Calculated properties

Compound  Case  Functional  Remark  Result
isolated neutral Na–Pb atom pair  lowest-lying state found, rV(r)/(Z_1Z_2) in atomic units  scalar-relativistic r²SCAN  not checked against measurements  screening function χ at an internuclear separation of 0.6 Å 0.0356; screening function χ at an internuclear separation of 0.7 Å 0.0247; screening function χ at an internuclear separation of 0.8 Å 0.0178
isolated neutral F–Ni atom pair  lowest-lying state found, rV(r)/(Z_1Z_2) in atomic units  scalar-relativistic r²SCAN  not checked against measurements  screening function χ at an internuclear separation of 1.5 Å -0.00149
isolated neutral F–Fe atom pair  lowest-lying state found, rV(r)/(Z_1Z_2) in atomic units  scalar-relativistic r²SCAN  not checked against measurements  screening function χ at an internuclear separation of 0.4 Å 0.112; screening function χ at an internuclear separation of 0.45 Å 0.0872; screening function χ at an internuclear separation of 0.5 Å 0.0681; screening function χ at an internuclear separation of 0.6 Å 0.0426; screening function χ at an internuclear separation of 0.7 Å 0.0279; screening function χ at an internuclear separation of 0.8 Å 0.0189
isolated neutral F–Nb atom pair  lowest-lying state found, rV(r)/(Z_1Z_2) in atomic units  scalar-relativistic r²SCAN  not checked against measurements  screening function χ at an internuclear separation of 0.5 Å 0.0710; screening function χ at an internuclear separation of 0.6 Å 0.0480; screening function χ at an internuclear separation of 0.7 Å 0.0312; screening function χ at an internuclear separation of 0.8 Å 0.0201; screening function χ at an internuclear separation of 0.9 Å 0.0131; screening function χ at an internuclear separation of 1 Å 0.00852
isolated neutral Ta–Tl atom pair  lowest-lying state found, rV(r)/(Z_1Z_2) in atomic units  scalar-relativistic r²SCAN  not checked against measurements; lacks spin-orbit coupling, which matters here  screening function χ at an internuclear separation of 1.2 Å 0.00194; screening function χ at an internuclear separation of 1.3 Å 0.00138; screening function χ at an internuclear separation of 1.4 Å 0.000987; screening function χ at an internuclear separation of 1.5 Å 0.000704; screening function χ at an internuclear separation of 1.6 Å 0.000500; screening function χ at an internuclear separation of 1.8 Å 0.000242
an isolated pair of neutral Mn and Mo atoms  lowest electronic state found, the interaction energy over the bare nuclei's repulsion  scalar-relativistic r²SCAN  not checked against measurements  screening function χ at an internuclear separation of 0.25 Å 0.177; screening function χ at an internuclear separation of 0.3 Å 0.139; screening function χ at an internuclear separation of 0.35 Å 0.108; screening function χ at an internuclear separation of 0.4 Å 0.0861; screening function χ at an internuclear separation of 0.45 Å 0.0694; screening function χ at an internuclear separation of 0.5 Å 0.0564
isolated neutral Si–Ta atom pair  lowest-lying state found, rV(r)/(Z_1Z_2) in atomic units  scalar-relativistic r²SCAN  not checked against measurements; lacks spin-orbit coupling, which matters here  screening function χ at an internuclear separation of 1.5 Å 0.00112; screening function χ at an internuclear separation of 1.6 Å 0.000631; screening function χ at an internuclear separation of 1.8 Å 1.3e-06; screening function χ at an internuclear separation of 2 Å -0.000325; screening function χ at an internuclear separation of 2.2 Å -0.000475
an isolated pair of neutral Xe atoms  lowest electronic state found, the interaction energy over the bare nuclei's repulsion  scalar-relativistic r²SCAN  this method missed its lab check on noble gases' repulsion below 80 eV  screening function χ at an internuclear separation of 3.75 Å 6.34e-06; screening function χ at an internuclear separation of 4 Å 1.81e-06